Simulation summary

Q: What does PET-MAD-S 1.6+D3(BJ) (machine-learned potential) give for LiHgP (F$\bar{4}$3m) ((111) in-plane biaxial strain of +2%)?
A: The strain energy is 5.723 meV/atom and the average in-plane stress (σ$_{xx}$ + σ$_{yy}$)/2 (tensile > 0) is 2.378 GPa.

Q: What does PET-OMat-S+D3(BJ) (machine-learned potential) give for MgZn2O3 (P3m1) (-1.5% biaxial strain in the (10-10) plane)?
A: The strain energy is 2.989 meV/atom and the average in-plane stress (σ$_{xx}$ + σ$_{yy}$)/2 (tensile > 0) is -2.584 GPa.

Q: What does CHGNet 0.3.0 (machine-learned potential) give for BeTeO4 (I-4) (+3.6% shear strain between [100] and [001])?
A: The strain energy is 0.187 meV/atom and the shear stress τ is 0.147 GPa.

Q: What does PBE give for a two-dimensional crystal of Zr2HfSnTe8 (zirconium hafnium tin telluride) (under an in-plane biaxial strain of -0.8%)?
A: The strain energy is 1.066 meV/atom and the avg. in-plane σ$_{2D}$ (tension > 0) is -0.449 N/m.

Task: estimate the rigid-ion Morse (force field) result for MgZn7O8 (Pm) (-0.8% uniaxial strain along [010]).
Answer: strain energy 0.243 meV/atom and longitudinal stress in uniaxial tension (+) or compression (−) -0.849 GPa

Task: estimate the PBE result for an isolated sheet of bismuth chloride (uniaxial strain ε$_{yy}$ = -1.6%, y in-plane and ⊥ shortest lattice vector).
Answer: strain energy 0.618 meV/atom and uniaxial membrane stress (negative in compression) -0.121 N/m

Q: What does rev-vdW-DF2 give for an isolated sheet of tungsten disulfide (biaxially strained in plane by +1%)?
A: The strain energy is 3.016 meV/atom and the avg. in-plane σ$_{2D}$ (tension > 0) is 1.580 N/m.

Q: What does PET-OMat-S (machine-learned potential) give for ThCu$_2$Sn$_2$ (P4/nmm) (+2% biaxial strain in (001), no Poisson relaxation)?
A: The strain energy is 9.473 meV/atom and the average in-plane stress (σ$_{xx}$ + σ$_{yy}$)/2 (tensile > 0) is 3.469 GPa.